[one-shot HSE06 on r2SCAN+rVV10 orbitals and geometries] freestanding (101)-oriented tetragonal ZrO2 (P42/nmc) thin film with a thickness of 6 cation layers, indexed on a 3.6 × 3.6 × 5.2 Å cell, with 2 H2O taken up on each face, doped with 1 Sr for Zr and 1 O vacancy per 45 Å² cell, dopants in the second cation layer (remark: not checked against measurements; includes a lasting rearrangement of the host): solution energy relative to rock-salt SrO and monoclinic ZrO2 = -0.353 eV per Sr